Simulation summary

## ZrNbMn₃Al (space group P6₃mc)
r²SCAN results
bulk modulus B0: 96 GPa

## WReC₂ (space group R3̄m)
r²SCAN results
bulk modulus B0: 333 GPa

## BaSn₂ (space group P3̄m1)
GGA-PBEsol results
bulk modulus B0: 37 GPa

## YGeF₇ (space group Pmmn)
r²SCAN+rVV10 results
bulk modulus B0: 56 GPa

## Ba₂HgSb₂ (space group Ibam)
r²SCAN results
bulk modulus B0: 33 GPa

## YFeAlSi₂ (space group P3m1)
r²SCAN results
bulk modulus B0: 85 GPa

## MnNi₄Al₆ (space group Immm)
r²SCAN results
bulk modulus B0: 140 GPa

## Cr₂V₂O₇ (space group P1̄)
r²SCAN+U results
bulk modulus B0: 217 GPa

## ordered AlSb₀.₅As₀.₅ (space group I4̄2d)
r²SCAN results
bulk modulus B0: 65 GPa

## Li6Mn2ON2S (space group P-1)
r²SCAN results
bulk modulus B0: 54 GPa

## LiFe₂Pd₃Al₆ (space group P3̄m1)
DFT-LDA results
bulk modulus B0: 165 GPa

## AgAu₆Zn₂Al (space group P4/mmm)
r²SCAN+rVV10 results
bulk modulus B0: 146 GPa

## Zr₃TaMo₂B₂N₄ (space group Amm2)
r²SCAN results
bulk modulus B0: 293 GPa

## AcNi₂Ge (space group R3̄m)
r²SCAN results
bulk modulus B0: 96 GPa

## Ta₃C (space group R3̄m)
r²SCAN results
bulk modulus B0: 244 GPa

## Cd₂Zn₅Fe₂S₁₀ (space group Pma2)
r²SCAN+rVV10 results
bulk modulus B0: 59 GPa

## VRh₂Ir (space group P4/mmm)
r²SCAN results
bulk modulus B0: 303 GPa

## CuFeO₃ (space group R3̄)
r²SCAN+U results
bulk modulus B0: 207 GPa

## Ti₅V₆O₁₆ (space group R3̄m)
r²SCAN+U results
bulk modulus B0: 167 GPa

## Fe7Al8 (space group P4/mmm)
GGA-PBEsol results
bulk modulus B0: 164 GPa

## Mg₂Ga₂S₅ (space group P3̄m1)
r²SCAN+rVV10 results
bulk modulus B0: 47 GPa

## ZnMo₂O₇ (space group P1̄)
r²SCAN results
bulk modulus B0: 55 GPa

## Co₃Rh₅ (space group P6₃/mmc)
r²SCAN results
bulk modulus B0: 248 GPa

## YSc₅N₆ (space group C2/m)
r²SCAN results
bulk modulus B0: 203 GPa

## ordered CrSeI₀.₅Br₀.₅ (space group Imm2)
r²SCAN+rVV10 results
bulk modulus B0: 34 GPa

## RbAuBr3 (space group C2/m)
r²SCAN+rVV10 results
bulk modulus B0: 18 GPa

## FeI (space group F4̄3m)
r²SCAN+U+rVV10 results
bulk modulus B0: 39 GPa

## CuFeRh₂O₅ (space group P6̄m2)
r²SCAN+U results
bulk modulus B0: 201 GPa

## ScTi₄Cu₈Zn₃ (space group Pm3̄m)
GGA-PBEsol results
bulk modulus B0: 138 GPa

## RbMnTe₂ (space group I4̄m2)
r²SCAN results
bulk modulus B0: 23 GPa

## NaLi₅S₃ (space group Imm2)
r²SCAN+rVV10 results
bulk modulus B0: 40 GPa

## Sr₃AsN (space group Pnma)
r²SCAN results
bulk modulus B0: 51 GPa